## Cu2VS4 [P-42m]
r2SCAN results
electronic density of states near the Fermi level (within about 0.4 eV): 0.622 states/eV per atom

## Y₈GeTe₃Se₃ [R3̄m], sulfur on the tellurium site, 1 in 6
r2SCAN results
electronic density of states near the Fermi level (within about 0.4 eV): 0.432 states/eV per atom